DFT results

CH3C(C)CHC(C)CH2 adsorbed on Ru(10-15) by rev-vdW-DF2 -> net QTAIM charge on the adsorbate -1.24 e, ΔΦ upon adsorption (1 adsorbate per 1.35 nm²) -0.51 eV, wavenumber of the stiffest harmonic adsorbate mode 3061 cm-1
bare copper(111), reaction [C6H5N]H* + SiH3(NiPr2) → [C6H5N]SiH3* + HNiPr2 (SiH3(NiPr2) = (diisopropylamino)silane) at a full inhibitor layer of aniline (bound by aniline → C6H6N* + ½ H2; 5.4 per nm²), less one molecule per cell,, 1.48 nm² cell by optB88-vdW//r²SCAN+rVV10 (remark: not checked against measurements; a higher saddle may lie on the way; an unconfirmed saddle; other bonds change too) -> ETS relative to the separated reactants 1.43 eV, transition-state energy relative to the adsorbed state 2.01 eV
Cl at the coherent Σ3 (112)[1-10] twin STGB of Mo (bcc), substituting for Mo, 1.37 solute atoms per nm² by r²SCAN + Landauer transport (remark: this method missed its lab check on pure metals' clean boundaries; may not be converged) -> solute-induced increase in specific grain boundary resistance 0.151 fΩ m², AR 0.804 fΩ m², average reflection probability R 49.1 %, Landauer conductance per unit area 0.6105 ×10¹⁵ S/m²
the aqueous cleavage of the Hf-O bond of Hf(OH)3-OHf(OH)3 (a cluster model of HfO2) by H2O2 (keeping its O-O bond), 3 further explicit waters, etchant at 1 mol/L, a path on which the metal first binds the new group by PBE0-D3(BJ)/SMD//B3LYP-D4 (remark: this method missed its lab check; the change with temperature is unreliable; the metal has fewer neighbors than in many solids, so may react far more easily than its film; the metal may hold too few waters; ωB97M-V's barriers on metals are below measured ones; forms with a further bridge, which can be much lower, were left out) -> common logarithm of the transition-state theory (TST) rate per bond per second in 1 molar etchant at 80 °C 5.7